Calculated properties

a free-standing (001) film of 6 cation layers cut from polar orthorhombic (Pca21) HfO2, polar axis c, 1×2 cell, with 2 × (OH⁻ added on the positive face and H⁺ added on the negative face), doped with 1 Ba for Hf and 1 O vacancy per 52 Å² cell, dopants in the middle layers
functional: PBEsol on r²SCAN+rVV10 geometries
remark: not checked against measurements; the doped film is only metastable; includes a lasting rearrangement of the host
solution energy (taking up rock-salt BaO and giving off monoclinic HfO2): 0.407 eV per Ba